CsNa2Sc3Se6 [Cm] by PBEsol => shear modulus (VRH average) 20.43 GPa, Hill Young's modulus EH 52.85 GPa, Poisson's ratio (Voigt–Reuss–Hill average) 0.293, longitudinal sound velocity vl (polycrystalline) 4.020 km/s, transverse wave speed cT in a polycrystalline solid 2.174 km/s
CuAl3N2S2 [P-4m2] by r2SCAN (remark: without LO-TO splitting) => maximum zone-center phonon frequency (no LO-TO splitting) 676 cm⁻¹